{"compound": "2H-AlN", "system": "Mo dopant on an Al site, charge +1, spin 1, about C3v symmetry, nucleus: Mo with 4 N at 1.96 to 2.06 Å, part of the defect and with the most spin", "method": "HSE", "remark": "not checked against measurements", "quadrupole coupling eQVzz/h of ⁹⁵Mo [MHz]": 0.03}
{"compound": "hexagonal GaN", "system": "Mo dopant on a Ga site, charge +2, spin 1/2, about Cs symmetry, nucleus: Mo with 4 N at 1.90 to 1.93 Å, part of the defect and with the most spin", "method": "r2SCAN on HSE06 geometries", "remark": "not checked against measurements", "quadrupole coupling eQVzz/h of ⁹⁵Mo [MHz]": -5.67}
{"compound": "4H-SiC", "system": "Mo dopant on a Si site, 4H polytype, charge +1, spin 1/2, on the quasi-cubic site of Si, about Cs symmetry, nucleus: Mo with 4 C at 1.97 to 2.01 Å, part of the defect and with the most spin", "method": "DD-PBE0 on HSE06 geometries", "remark": "not checked against measurements", "quadrupole coupling eQVzz/h of ⁹⁵Mo [MHz]": -5.13}